DFT results

We ran ωB97X-D3(BJ) on the association complex formed by RhCl(CO)2 and BBr3 in the gas phase before they exchange ligands to yield RhBr(CO)2 and BBr2Cl (spin-zero state) and found that its distance between the B and Cl atoms that become bonded in the reaction is 3.50 Å and its Mayer bond order of the B–Cl bond formed in the reaction is 0.00.
We ran ωB97X-D3(BJ) on the transition state of the gas-phase ligand exchange BHCl2 + SiH4 → BH2Cl + SiH3Cl (singlet path) and found that its d(B–Cl) of the breaking bond is 1.94 Å, its breaking-bond B-Cl MBO is 0.79, its d(Si–H) of the breaking bond is 1.79 Å, its breaking-bond Si-H MBO is 0.35, its length of the forming B–H bond is 1.26 Å and its Mayer bond order of the incipient B···H bond is 0.61.
When the transition state of the gas-phase addition Nb((CH3)3CN)(N(CH3)2)3 + BCl3 → Nb(BCl2NC(CH3)3)(N(CH3)2)3Cl (step 2 of the 2-step singlet mechanism) is calculated with ωB97X-D3(BJ), the d(B–Cl) for the bond broken by the reaction is 2.13 Å, the Mayer bond order (MBO) of the B–Cl bond cleaved during the reaction is 0.63, the distance between the Nb and Cl atoms that become bonded in the reaction is 2.68 Å, the Mayer bond order of the Nb–Cl bond formed in the reaction is 0.60, the distance between the B and N atoms that become bonded in the reaction is 1.45 Å and the Mayer bond order of the B–N bond formed in the reaction is 1.15.